Formula & Space group & Functional & Surface energy [J/m²] \\
\hline
Sc$_{2}$MoAl$_{3}$(20$\bar{2}$5) slab & R$\bar{3}$m & r2SCAN & 1.9 \\
ZrSe$_{2}$(112) slab & I4$_{1}$/amd & r2SCAN & 0.4 \\